Compound	Symmetry	Theory	Result
YZrCo6B4	Pmmm	r2SCAN	Y-site V_zz 15.5 ×10²¹ V/m²; η_Q(Y) 0.04; Zr-site V_zz 4.46 ×10²¹ V/m²; η_Q(Zr) 0.21; modulus of the zirconium nuclear quadrupole coupling e²Qq/h 19.0 MHz; highest nuclear quadrupole resonance frequency of zirconium 5.65 MHz
Ca5Ag4Zn	P4/mmm, no. 123	r2SCAN	imaginary dielectric function ε_2 (interband only) at 0.5 eV 18; imaginary dielectric function ε_2 (interband only) at 0.75 eV 8.9; imaginary dielectric function ε_2 (interband only) at 1 eV 5.0; imaginary dielectric function ε_2 (interband only) at 1.25 eV 4.3; imaginary dielectric function ε_2 (interband only) at 1.5 eV 5.8; imaginary dielectric function ε_2 (interband only) at 2 eV 6.5
Hf4ZnGaN2	P-6m2, no. 187	r2SCAN	Hf–N nearest-neighbor distance 2.23 angstrom; Hf–Ga nearest-neighbor distance 2.87 angstrom; Hf–Zn nearest-neighbor distance 2.88 angstrom
MoMnAs2	Pmn2_1, no. 31	r2SCAN	plasma frequency 1.49 eV; r.m.s. Fermi speed 2.40 ×10⁵ m/s; figure of merit ρ_0λ 56.5 ×10⁻¹⁶ Ω m²; minimum plasma frequency 1.45 eV; plasma frequency along the direction where it is highest 1.51 eV; ρ_0λ along the best axis 54.6 ×10⁻¹⁶ Ω m²
Rb2HPO4	P2_1, no. 4	r2SCAN	average Bader volume of Rb 26.8 Å3; average Bader volume of H 1.4 Å3; average Bader volume of P 3.0 Å3; average Bader volume of O 18.5 Å3
Fe2Co2Al7	C2/m, no. 12	r2SCAN	ρλ product along the least favorable axis 31.4 ×10⁻¹⁶ Ω m²; transport spin polarization 95 %
Sr(SH)Br	P6_3mc, no. 186	r2SCAN+rVV10	hole eff. mass (ab plane) 3.4 m₀; hole mass parallel to the c-axis 1.3 m₀
WB2	Pmmn	r2SCAN	imaginary dielectric function ε_2 (interband only) at 0.5 eV 23; imaginary dielectric function ε_2 (interband only) at 0.75 eV 25; imaginary dielectric function ε_2 (interband only) at 1 eV 24; imaginary dielectric function ε_2 (interband only) at 1.25 eV 20; imaginary dielectric function ε_2 (interband only) at 1.5 eV 20; imaginary dielectric function ε_2 (interband only) at 2 eV 20
Ba6AuP2N	P2_1/c, no. 14	r2SCAN+rVV10	formation enthalpy -0.9 eV per atom
Ba2PuZrO6	Fm-3m, no. 225	r2SCAN+U	mean Bader charge on barium atoms 1.59 e; mean Bader charge on plutonium atoms 2.40 e; mean Bader charge on zirconium atoms 2.64 e; mean Bader charge on oxygen atoms -1.37 e
NaBa3Pu2O9	Cm, no. 8	HSE06	calculated minimum direct band gap 2.56 eV
TaWB	Cmcm, no. 63	r2SCAN	Ta 5d partial density of states at the Fermi level per eV per Ta atom 0.37; W 5d partial density of states at the Fermi level per eV per W atom 0.40; B 2p partial density of states at the Fermi level per eV per B atom 0.062
Ga2AlTe3	C2/m, no. 12	r2SCAN+rVV10	Te 5p PDOS per atom integrated over occupied states 4.2; centre of gravity of the occupied Te 5p states with respect to the top of the valence band -2.77 eV
Li4CuOsO6	C2, no. 5	r2SCAN	Os–O nearest-neighbor distance 1.94 angstrom; Cu–O nearest-neighbor distance 2.01 angstrom; Li–O nearest-neighbor distance 2.05 angstrom
Ca2Bi3	Pnna, no. 52	r2SCAN+rVV10	formation enthalpy -0.8 eV per atom
Cu2AuGa2	C2/m, no. 12	r2SCAN	formation enthalpy -0.1 eV per atom